Computed values

1. gallium arsenide (GaAs), B–Te complex (BGa–TeAs), trigonal C_3v center, charge q = +1: PBEsol at r²SCAN's lattice ⟨d(B–As)⟩ (defect B, 3 neighbors, 64-site cell, 1 k-point) 2.143 Å
2. amorphous indium-zinc oxide (1:2 In:Zn), O atom (bonded to 1 In and 3 Zn; 2.63 Å from the defect) at an O vacancy (charge 0; the missing O was bonded to 2 In and 2 Zn; nearest metals Zn at 1.5 Å, Zn at 1.6 Å, In at 2.3 Å, In at 2.6 Å and Zn at 2.9 Å): HSE06 on r²SCAN geometries (remark: such values missed their lab check; a learned potential made the glass) ¹⁷O quadrupolar coupling constant C_Q 3.21 MHz
3. atomic N adsorbed on bare Cu(110), coverage 0.93 per nm²: rev-vdW-DF2 (remark: the same calculation in r2SCAN+rVV10 missed its lab check) E<sub>slab</sub>+ads − E<sub>slab</sub> − E<sub>ads</sub>,free -4.21 eV, adsorption energy relative to ½ N<sub>2</sub> 0.95 eV
4. Si(100)-(2×1), with one Br on each dimer atom, one impact of a neutral 50 eV Ar atom, incident at 30° from the normal, on a line that passes 1.79 Å from Br 2.1 Å above the top and 1.40 Å from Si at the top, slab at 0 K, depths below the host's highest atom, negative above it: r²SCAN molecular dynamics (remark: one trajectory, not a mean) potential energy change at 26.7 fs 4.37 eV, potential energy change at 31.2 fs 4.11 eV, potential energy change at 47.9 fs 24.97 eV, potential energy change at 192.5 fs 30.70 eV, potential energy change at 322.7 fs 16.30 eV, potential energy change at 418.1 fs 16.68 eV